Simulation summary

* BrCl3 (P2_1): HSE06+D3 net spin moment 0.00 Bohr magnetons per atom
* Nb2In7C (R-3m): r²SCAN ρ 7.62 g cm⁻³, DOS at EF 0.375 per eV per atom